[r2SCAN] V3Si2O8 in Cmce: net magnetic moment = 0.00 μB/atom